Simulation summary

initially bare bixbyite Y2O3(111), after replacing 0.5 O per nm² by 2 Cl each, 1.94 nm² cell | r2SCAN+rVV10 (remark: from a provisional projection) | mean ICOHP of the intact back bonds to O before the modification (surface Y bonded to 1 Cl of the added atoms): -3.67 eV | mean ICOHP of the intact back bonds to O after the modification (surface Y bonded to 1 Cl of the added atoms): -3.73 eV
HF-modified hydroxylated α-cristobalite SiO₂(101), starting from 4.9 single silanols per nm² and adsorbing 2.5 HF per nm², 1.63 nm² cell | r2SCAN+rVV10 (remark: from a provisional projection) | mean ICOHP of the intact back bonds to O before the modification (surface Si bonded to 1 F of the added atoms): -8.97 eV | mean ICOHP of the intact back bonds to O after the modification (surface Si bonded to 1 F of the added atoms): -9.18 eV
wurtzite ZnO(0001), hydroxylated at 5.6 bridging OH per nm², with Cl substituted for 3.7 OH per nm², 1.08 nm² cell | r2SCAN+rVV10 (remark: from a provisional projection; the polar slab has an unscreened field) | mean ICOHP of the intact back bonds to O before the modification (surface Zn bonded to 1 Cl of the added atoms): -1.98 eV | mean ICOHP of the intact back bonds to O after the modification (surface Zn bonded to 1 Cl of the added atoms): -1.97 eV
hydroxylated β-Ga₂O₃(010) surface (5.8 terminal OH nm⁻², 5.8 bridging OH nm⁻²) after substitution of Br for 11.6 OH nm⁻², 1.37 nm² cell | r2SCAN+rVV10 (remark: a rebuilt layer, which a real surface needn't reach; from a provisional projection) | mean ICOHP of the intact back bonds to O before the modification (surface Ga bonded to 1 Br of the added atoms): -5.53 eV | mean ICOHP of the intact back bonds to O after the modification (surface Ga bonded to 1 Br of the added atoms): -5.50 eV
hydroxylated monoclinic ZrO₂(-111) surface bearing 4.5 bridging OH/nm², after 1.5 OH/nm² were substituted by Br, 1.33 nm² cell | r2SCAN+rVV10 (remark: from a provisional projection) | mean ICOHP of the intact back bonds to O before the modification (surface Zr bonded to 1 Br of the added atoms): -3.87 eV | mean ICOHP of the intact back bonds to O after the modification (surface Zr bonded to 1 Br of the added atoms): -4.01 eV
fluorine-modified amorphous InGaZnO₄ (bare starting surface, 6.0 substitutions/nm², each replacing one O with 2 F), 1.16 nm² cell | r2SCAN+rVV10 (remark: from a provisional projection; one patch of a glass that a learned potential made) | mean ICOHP of the intact back bonds to O before the modification (surface Ga bonded to 2 F of the added atoms): -5.59 eV | mean ICOHP of the intact back bonds to O after the modification (surface Ga bonded to 2 F of the added atoms): -5.33 eV
(111)-oriented bixbyite In₂O₃ hydroxylated to 3.4 bridging OH per nm² and then covered with 1.1 adsorbed HF per nm², 1.78 nm² cell | r2SCAN+rVV10 (remark: a rebuilt layer, which a real surface needn't reach; from a provisional projection) | mean ICOHP of the intact back bonds to O before the modification (surface In bonded to 1 F of the added atoms): -3.59 eV | mean ICOHP of the intact back bonds to O after the modification (surface In bonded to 1 F of the added atoms): -3.33 eV
initially bare anatase TiO2(101), after adsorbing 2.6 HBr per nm², 1.16 nm² cell | r2SCAN+rVV10 (remark: from a provisional projection) | mean ICOHP of the intact back bonds to O before the modification (surface Ti bonded to 1 Br of the added atoms): -4.78 eV | mean ICOHP of the intact back bonds to O after the modification (surface Ti bonded to 1 Br of the added atoms): -4.01 eV
hydroxylated m-HfO₂(-111) (2.3 nm⁻² terminal OH, 2.3 nm⁻² bridging OH) with 1.5 nm⁻² adsorbed HCl, 1.31 nm² cell | r2SCAN+rVV10 (remark: from a provisional projection) | mean ICOHP of the intact back bonds to O before the modification (surface Hf bonded to 1 Cl of the added atoms): -4.50 eV | mean ICOHP of the intact back bonds to O after the modification (surface Hf bonded to 1 Cl of the added atoms): -4.36 eV
rutile SnO₂(110) fluorinated to 4.7 terminal and 4.7 bridging F/nm² and then modified by replacing 0.8 O/nm² at 2 F per O removed, 1.29 nm² cell | r2SCAN+rVV10 (remark: a rebuilt layer, which a real surface needn't reach; from a provisional projection; sensitive to the slab's thickness) | mean ICOHP of the intact back bonds to O before the modification (surface Sn bonded to 1 F of the added atoms): -4.37 eV | mean ICOHP of the intact back bonds to O after the modification (surface Sn bonded to 1 F of the added atoms): -4.54 eV
initially bare α-Al2O3(0001), after adsorbing 5.1 HF per nm², 1.37 nm² cell | r2SCAN+rVV10 (remark: a rebuilt layer, which a real surface needn't reach; from a provisional projection) | mean ICOHP of the intact back bonds to O before the modification (surface Al bonded to 1 F of the added atoms): -6.15 eV | mean ICOHP of the intact back bonds to O after the modification (surface Al bonded to 1 F of the added atoms): -5.67 eV
Mo(110) + 0.5 ML O (2×1, 3-fold hollow) + 10.7 F(ads) per nm², 1.12 nm² cell | r2SCAN+rVV10 (remark: a rebuilt layer, which a real surface needn't reach; from a provisional projection) | mean ICOHP of the intact back bonds to O before the modification (lifted surface Mo bonded to 5 F of the added atoms): -3.59 eV | mean ICOHP of the intact back bonds to O after the modification (lifted surface Mo bonded to 5 F of the added atoms): -7.40 eV
initially clean MgO(100) with 17.0 adsorbed HF molecules per nm², 1.41 nm² cell | r2SCAN+rVV10 (remark: a rebuilt layer, which a real surface needn't reach; from a provisional projection) | mean ICOHP of the intact back bonds to O before the modification (lifted surface Mg bonded to 3 F of the added atoms): -1.41 eV | mean ICOHP of the intact back bonds to O after the modification (lifted surface Mg bonded to 3 F of the added atoms): -1.43 eV
TiN(111), with a full layer of O in the places of the next N, after adsorbing 19.4 Cl per nm², 0.93 nm² cell | r2SCAN+rVV10 (remark: a rebuilt layer, which a real surface needn't reach; from a provisional projection) | mean ICOHP of the intact back bonds to O before the modification (lifted surface Ti bonded to 3 Cl of the added atoms): -4.22 eV | mean ICOHP of the intact back bonds to O after the modification (lifted surface Ti bonded to 3 Cl of the added atoms): -5.16 eV